monoclinic HfO$_2$ (P2$_1$/c), nitrogen–calcium complex ($\mathrm{N_{O}}$–$\mathrm{Ca_{Hf}}$), charge +1, spin 1, on the O site with 3 Hf at a mean 2.08 Å, about C1 symmetry, nucleus: O with 3 Hf at 2.07 to 2.12 Å, 2.55 Å from the atom with the most spin by DD-PBE0 on HSE06 geometries => ¹⁷O A$_{iso}$ -8.75 MHz, anisotropic ¹⁷O hyperfine coupling constant b (A∥ = a + 2b) -5.26 MHz, ¹⁷O quadrupolar coupling constant C$_Q$ -1.02 MHz, integrated spin magnetization in the atom's Voronoi volume 0.059 electrons
zircon-type HfSiO$_4$, manganese at the hafnium position ($\mathrm{Mn_{Hf}}$), charge -2, spin 5/2, about D2d symmetry, nucleus: O with 1 Si at 1.60 Å, 1 Hf at 2.15 Å and 1 Mn at 2.17 Å, 2.17 Å from the atom with the most spin, mean of 4 alike by r²SCAN on HSE06 geometries (remark: in a test radical the isotropic part was over 25% off the all-electron value) => ¹⁷O A$_{iso}$ -9.80 MHz, anisotropic ¹⁷O hyperfine coupling constant b (A∥ = a + 2b) -1.15 MHz
monoclinic ZrO$_2$, hydrogen–aluminum complex ($\mathrm{H_{i}}$–$\mathrm{Al_{Zr}}$), charge +1, spin 1/2, about C1 symmetry, nucleus: O with 3 Zr at 2.05 to 2.17 Å, 2.67 Å from the atom with the most spin by PBEsol on HSE06 geometries (remark: a lower, rearranged state exists) => ¹⁷O A$_{iso}$ -6.51 MHz, anisotropic ¹⁷O hyperfine coupling constant b (A∥ = a + 2b) -14.9 MHz, ¹⁷O quadrupolar coupling constant C$_Q$ -1.15 MHz, integrated spin magnetization in the atom's Voronoi volume 0.096 electrons
alpha-Al$_2$O$_3$, nickel at the aluminum position ($\mathrm{Ni_{Al}}$), charge -2, spin 1/2, about C1 symmetry, nucleus: O with 3 Al at 1.79 to 1.88 Å and 1 Ni at 1.97 Å, 1.97 Å from the atom with the most spin by PBEsol on HSE06 geometries => ¹⁷O A$_{iso}$ -20.3 MHz, anisotropic ¹⁷O hyperfine coupling constant b (A∥ = a + 2b) -6.08 MHz, ¹⁷O quadrupolar coupling constant C$_Q$ 1.65 MHz, integrated spin magnetization in the atom's Voronoi volume 0.030 electrons
ordered Hf$_{0.5}$Zr$_{0.5}$O$_2$ (Pc), manganese at the hafnium position ($\mathrm{Mn_{Hf}}$), polar orthorhombic phase, Hf and Zr in alternate (001) planes, charge 0, spin 3/2, about C1 symmetry, nucleus: O with 1 Mn at 2.05 Å, 2 Zr at 2.15 to 2.41 Å and 1 Hf at 2.29 Å, 2.05 Å from the atom with the most spin by r²SCAN on HSE06 geometries (remark: in a test radical the isotropic part was over 25% off the all-electron value) => ¹⁷O A$_{iso}$ -0.06 MHz, anisotropic ¹⁷O hyperfine coupling constant b (A∥ = a + 2b) 2.11 MHz
MgO, hydrogen–sodium complex ($\mathrm{H_{i}}$–$\mathrm{Na_{Mg}}$), charge -1, spin 1/2, about C3v symmetry, nucleus: O with 1 H at 1.95 Å, 5 Mg at 1.98 to 2.17 Å and 1 Na at 2.30 Å, 1.95 Å from the atom with the most spin, mean of 3 alike by PBEsol on HSE06 geometries (remark: this charge is never the stable one) => ¹⁷O A$_{iso}$ -76.1 MHz, anisotropic ¹⁷O hyperfine coupling constant b (A∥ = a + 2b) -17.9 MHz, ¹⁷O quadrupolar coupling constant C$_Q$ 1.19 MHz, integrated spin magnetization in the atom's Voronoi volume 0.112 electrons
beta-Ga$_2$O$_3$ (C2/m), lithium–fluorine complex ($\mathrm{Li_{Ga}}$–$\mathrm{F_{O}}$), charge 0, spin 1/2, on the Ga site with 4 O at a mean 1.84 Å and the O site with 3 Ga at a mean 1.91 Å, about C1 symmetry, nucleus: O with 2 Ga at 1.89 to 2.02 Å and 1 Li at 1.95 Å, with the most spin by DD-PBE0 on HSE06 geometries => ¹⁷O A$_{iso}$ -59.7 MHz, anisotropic ¹⁷O hyperfine coupling constant b (A∥ = a + 2b) -129 MHz, ¹⁷O quadrupolar coupling constant C$_Q$ -12.9 MHz, integrated spin magnetization in the atom's Voronoi volume 0.849 electrons
alpha-quartz SiO$_2$ (P3$_2$21), hafnium–hafnium complex ($\mathrm{Hf_{Si}}$–$\mathrm{Hf_{Si}}$), charge -1, spin 1/2, about C1 symmetry, nucleus: O with 1 Si at 1.59 Å and 1 Hf at 1.96 Å, 4.62 Å from the atom with the most spin by HSE06 hybrid DFT => ¹⁷O A$_{iso}$ -22.7 MHz, anisotropic ¹⁷O hyperfine coupling constant b (A∥ = a + 2b) -3.21 MHz, ¹⁷O quadrupolar coupling constant C$_Q$ -2.85 MHz, η$_{EFG}$ 0.18, integrated spin magnetization in the atom's Voronoi volume 0.021 electrons, s-orbital spin population in the atom's PAW sphere 0.002 electrons